crystal	case	theory	remark	intensity-weighted centroid of the harmonic frequencies [cm⁻¹]
α-cristobalite SiO2(101) with 4.9 single silanols per nm²	band of the Si-O stretch of OH bonded to Hf and Si (mixed with the torsion of OH bonded to Si; 2 modes per cell) at the reacting site after the step O-HfCl3* + H2O → O-HfCl2(OH)* + HCl (earlier: HfCl4 binds at O-H and loses Cl as HCl), 1.6 nm² cell	r2SCAN+rVV10	such values missed their lab check in r2SCAN+rVV10; the product may have lower forms	821